Simulation summary

Calculations on Pb2RuTaO6 in P4/mmm (at 5 GPa) with r2SCAN+SOC yield a N(E) within ~0.2 eV of EF of 0.210 states/eV per atom, a largest atomic spin magnetic moment of 0.769 μ_B and a magnitude of the largest atomic orbital magnetic moment of 0.029 μ_B.